| Compound | Symmetry | Case | Theory | Distance from O to its nearest atom (at the core, charge 0) [Å] | Löwdin charge of O (at the core, charge 0) [e] | Distance of its best site from the core's centre (charge 0) [Å] | Excess Voronoi volume of its best site in the clean core (charge 0) [%] |
|---|---|---|---|---|---|---|---|
| silicon carbide | P6_3mc, #186 | O_C at a 30° C-core Shockley partial on the (0001) basal plane, 4H polytype, Burgers vector 1/3⟨1-100⟩, line along ⟨11-20⟩, glide plane (0001), core structure: glide set, with its core atoms paired along the line, one defect per 12.3 Å of line | r2SCAN | 1.81 | -0.72 | 0.5 | -4.3 |